formula  symmetry  system  functional  magnetization M [μ_B/atom]
K2OsBr6  C2/m, no. 12  (001) slab, 5.9 Å film  HSE06  0.2
VSnO4  I4_1md, no. 109  (110) slab, 9.2 Å film  GAM  0.2
Zr5MnSb2  I4/mcm  (101) surface, 12.2 Å film  r2SCAN  0.2
Ni4Zn  I4/m, no. 87  (100) slab, 8.3 Å film  PBEsol  0.4